First-principles data

r2SCAN on HSE06 geometries run on α-Al2O3 in R-3c, Ga on Al's site next to interstitial Cu, charge 0, spin 1/2, about C3 symmetry, nucleus: Cu with 1 Ga at 2.10 Å, 6 O at 2.12 to 2.17 Å and 1 Al at 2.28 Å, part of the defect, 2.1 Å from the atom with the most spin (remark: not checked against measurements; this charge is never the stable one) finished: quadrupole coupling eQVzz/h of ⁶³Cu = -7.06 MHz
DD-PBE0 on HSE06 geometries run on α-quartz SiO2 in P3221, Zr on Si's site next to interstitial Cu, charge +2, spin 1/2, about C1 symmetry, nucleus: Cu with 4 O at 1.88 to 2.28 Å, part of the defect and with the most spin (remark: not checked against measurements; the sign means little, as η is near 1) finished: quadrupole coupling eQVzz/h of ⁶³Cu = 85.3 MHz